Rb2MnV2O7 in P42/mnm by r2SCAN+U -> magnetic moment 0.00 Bohr magnetons per atom